Calculated properties

1. polar orthorhombic Hf0.5Zr0.5O2 (space group 29) with cation-site Cd at 3.12% and compensating O vacancies on 1.56% of the O sublattice, stress-free, one Zr16Hf15CdO63 SQS, monodomain, 1 = long axis, 3 = polarization direction with fluorite as the nonpolar reference: DFT-HSE06 (remark: not checked against measurements) stiffness coefficient C44 87 GPa, stiffness coefficient C55 80 GPa, stiffness coefficient C66 117 GPa
2. HfO2 in the polar orthorhombic Pca2_1 phase, (011)-oriented film, ε = +2% (biaxial), monodomain, x1 along the long cell axis, x3 along P referenced to fluorite: DFT (LDA) (remark: not checked against measurements) stiffness coefficient C44 93 GPa, stiffness coefficient C55 86 GPa, stiffness coefficient C66 131 GPa
3. polar orthorhombic ZrO2 (space group 29) with cation-site Ba at 3.12% and compensating O vacancies on 1.56% of the O sublattice, one Zr31BaO63 quasi-random supercell as a single-domain (001) film, equibiaxial strain of 0%, Voigt axes set with 1 on the long axis and 3 on the polarization vector counted from the fluorite structure: r2SCAN+rVV10 (remark: not checked against measurements) stiffness coefficient C44 85 GPa, stiffness coefficient C55 83 GPa, stiffness coefficient C66 113 GPa
4. polar orthorhombic (Pca2_1) ZrO2, Ge on 3.12% of cation sites, uncompensated O vacancies on 3.12% of O sites, stress-free, one Zr31GeO62 SQS, monodomain, 1 = long axis, 3 = polarization direction with fluorite as the nonpolar reference: DFT-r2SCAN (remark: not checked against measurements) stiffness coefficient C44 80 GPa, stiffness coefficient C55 76 GPa, stiffness coefficient C66 106 GPa
5. polar orthorhombic ZrO2 (space group 29) with cation-site Ga at 6.25% and compensating O vacancies on 1.56% of the O sublattice, one Zr30Ga2O63 quasi-random supercell as a single-domain (111) film, equibiaxial strain of -1%, Voigt axes set with 1 on the long axis and 3 on the polarization vector counted from the fluorite structure: DFT-PBEsol (remark: not checked against measurements; the polar phase is strongly distorted) stiffness coefficient C44 51 GPa, stiffness coefficient C55 52 GPa, stiffness coefficient C66 66 GPa
6. polar orthorhombic HfO2 (space group 29) with cation-site Sc at 12.5% and compensating O vacancies on 3.12% of the O sublattice, one Hf28Sc4O62 quasi-random supercell as a single-domain (001) film, equibiaxial strain of -2%, Voigt axes set with 1 on the long axis and 3 on the polarization vector counted from the fluorite structure: r2SCAN+rVV10 (remark: not checked against measurements) stiffness coefficient C44 86 GPa, stiffness coefficient C55 84 GPa, stiffness coefficient C66 127 GPa
7. polar orthorhombic HfO2 (space group 29) with cation-site Sr at 3.12% and compensating O vacancies on 1.56% of the O sublattice, one Hf31SrO63 quasi-random supercell as a single-domain (111) film, equibiaxial strain of -3%, Voigt axes set with 1 on the long axis and 3 on the polarization vector counted from the fluorite structure: DFT-PBEsol (remark: not checked against measurements) stiffness coefficient C44 90 GPa, stiffness coefficient C55 93 GPa, stiffness coefficient C66 128 GPa
8. HfO2:Ce (Pca2₁, Ce on 3.12% of cation sites), stress-free, one Hf31CeO64 SQS, monodomain, 1 = long axis, 3 = polarization direction with fluorite as the nonpolar reference: r2SCAN+rVV10 (remark: not checked against measurements) stiffness coefficient C44 98 GPa, stiffness coefficient C55 97 GPa, stiffness coefficient C66 138 GPa
9. polar orthorhombic (Pca21) HfO2 with Pb on 9.38% of the cation sites and compensating vacancies on 4.69% of the O sites, stress-free, one quasi-random Hf29Pb3O61 cell, single domain, axis 1 the long one and 3 along the polarization as counted from fluorite: r2SCAN+rVV10 (remark: not checked against measurements) stiffness coefficient C44 83 GPa, stiffness coefficient C55 76 GPa, stiffness coefficient C66 97 GPa
10. polar orthorhombic Hf0.5Zr0.5O2 (space group 29) with cation-site Sc at 6.25% and compensating O vacancies on 1.56% of the O sublattice, one Hf15Zr15Sc2O63 quasi-random supercell as a single-domain (001) film, equibiaxial strain of -1%, Voigt axes set with 1 on the long axis and 3 on the polarization vector counted from the fluorite structure: r2SCAN+rVV10 (remark: not checked against measurements) stiffness coefficient C44 88 GPa, stiffness coefficient C55 92 GPa, stiffness coefficient C66 130 GPa
11. polar orthorhombic HfO2 (space group 29) with cation-site Y at 6.25% and compensating O vacancies on 1.56% of the O sublattice, one Hf30Y2O63 quasi-random supercell as a single-domain (001) film, equibiaxial strain of -3%, Voigt axes set with 1 on the long axis and 3 on the polarization vector counted from the fluorite structure: DFT-r2SCAN (remark: not checked against measurements) stiffness coefficient C44 96 GPa, stiffness coefficient C55 98 GPa, stiffness coefficient C66 146 GPa
12. ZrO2 in the polar orthorhombic Pca2_1 phase, (101)-oriented film, ε = -3% (biaxial), monodomain, x1 along the long cell axis, x3 along P referenced to fluorite: DFT-r2SCAN (remark: not checked against measurements) stiffness coefficient C44 94 GPa, stiffness coefficient C55 92 GPa, stiffness coefficient C66 139 GPa
13. ZrO2:Ge (Pca2₁, Ge on 6.25% of cation sites), one Zr30Ge2O64 quasi-random supercell as a single-domain (001) film, equibiaxial strain of -1%, Voigt axes set with 1 on the long axis and 3 on the polarization vector counted from the fluorite structure: DFT (LDA) (remark: not checked against measurements) stiffness coefficient C44 82 GPa, stiffness coefficient C55 82 GPa, stiffness coefficient C66 124 GPa
14. Pca2₁ ZrO2 with Mg on 3.12% and Mo on 3.12% of the cation sites, stress-free, one Zr30MgMoO64 SQS, monodomain, 1 = long axis, 3 = polarization direction with fluorite as the nonpolar reference: DFT-r2SCAN (remark: not checked against measurements) stiffness coefficient C44 81 GPa, stiffness coefficient C55 72 GPa, stiffness coefficient C66 110 GPa
15. polar orthorhombic HfO2 (space group 29) with cation-site Y at 12.5% and compensating O vacancies on 3.12% of the O sublattice, stress-free, one Hf28Y4O62 SQS, monodomain, 1 = long axis, 3 = polarization direction with fluorite as the nonpolar reference: DFT-HSE06 (remark: not checked against measurements) stiffness coefficient C44 80 GPa, stiffness coefficient C55 59 GPa, stiffness coefficient C66 103 GPa
16. polar orthorhombic Hf0.5Zr0.5O2 (space group 29) with cation-site Mg at 6.25% and compensating O vacancies on 3.12% of the O sublattice, one Hf15Zr15Mg2O62 quasi-random supercell as a single-domain (001) film, equibiaxial strain of +2%, Voigt axes set with 1 on the long axis and 3 on the polarization vector counted from the fluorite structure: r2SCAN+rVV10 (remark: not checked against measurements) stiffness coefficient C44 73 GPa, stiffness coefficient C55 64 GPa, stiffness coefficient C66 88 GPa
17. polar orthorhombic (Pca21) ZrO2 with Sc on 12.5% of the cation sites and Nb on 12.5% of the cation sites, stress-free, one quasi-random Zr24Sc4Nb4O64 cell, single domain, axis 1 the long one and 3 along the polarization as counted from fluorite: DFT (LDA) (remark: not checked against measurements) stiffness coefficient C44 84 GPa, stiffness coefficient C55 90 GPa, stiffness coefficient C66 127 GPa
18. Hf0.5Zr0.5O2 (polar orthorhombic, Pca2_1) co-doped with Y on 6.25% and Ti on 3.12% of cation sites, with charge-compensating vacancies on 1.56% of the O sublattice, stress-free, one Zr15Hf14Y2TiO63 SQS, monodomain, 1 = long axis, 3 = polarization direction with fluorite as the nonpolar reference: DFT (LDA) (remark: not checked against measurements) stiffness coefficient C44 81 GPa, stiffness coefficient C55 83 GPa, stiffness coefficient C66 120 GPa
19. polar orthorhombic (Pca21) HfO2 with Y on 12.5% of the cation sites and Nb on 12.5% of the cation sites, stress-free, one quasi-random Hf24Y4Nb4O64 cell, single domain, axis 1 the long one and 3 along the polarization as counted from fluorite: DFT-PBEsol (remark: not checked against measurements) stiffness coefficient C44 84 GPa, stiffness coefficient C55 82 GPa, stiffness coefficient C66 122 GPa
20. polar orthorhombic (Pca21) ZrO2 with Ce on 6.25% of the cation sites, (001) film at -2% biaxial strain, one quasi-random Zr30Ce2O64 cell, single domain, axis 1 the long one and 3 along the polarization as counted from fluorite: DFT (LDA) (remark: not checked against measurements) stiffness coefficient C44 86 GPa, stiffness coefficient C55 95 GPa, stiffness coefficient C66 139 GPa
21. Ca-doped polar orthorhombic (Pca2_1) ZrO2 with Ca on 3.12% of cation sites, compensating vacancies on 1.56% and uncompensated vacancies on 1.56% of the O sites, stress-free, one Zr31CaO62 SQS, monodomain, 1 = long axis, 3 = polarization direction with fluorite as the nonpolar reference: DFT-HSE06 (remark: not checked against measurements) stiffness coefficient C44 83 GPa, stiffness coefficient C55 73 GPa, stiffness coefficient C66 107 GPa
22. ZrO2 (polar orthorhombic, Pca2_1) co-doped with Y on 12.5% and Ti on 6.25% of cation sites, with charge-compensating vacancies on 3.12% of the O sublattice, stress-free, one Zr26Y4Ti2O62 SQS, monodomain, 1 = long axis, 3 = polarization direction with fluorite as the nonpolar reference: DFT-HSE06 (remark: not checked against measurements; the polar phase is strongly distorted) stiffness coefficient C44 71 GPa, stiffness coefficient C55 61 GPa, stiffness coefficient C66 81 GPa
23. Hf0.5Zr0.5O2:Ce (Pca2₁, Ce on 6.25% of cation sites), one Hf15Zr15Ce2O64 quasi-random supercell as a single-domain (001) film, equibiaxial strain of -3%, Voigt axes set with 1 on the long axis and 3 on the polarization vector counted from the fluorite structure: DFT (LDA) (remark: not checked against measurements) stiffness coefficient C44 91 GPa, stiffness coefficient C55 103 GPa, stiffness coefficient C66 153 GPa
24. polar orthorhombic (Pca21) ZrO2 with In on 6.25% of the cation sites and Ta on 6.25% of the cation sites, stress-free, one quasi-random Zr28In2Ta2O64 cell, single domain, axis 1 the long one and 3 along the polarization as counted from fluorite: DFT (LDA) (remark: not checked against measurements) stiffness coefficient C44 85 GPa, stiffness coefficient C55 89 GPa, stiffness coefficient C66 126 GPa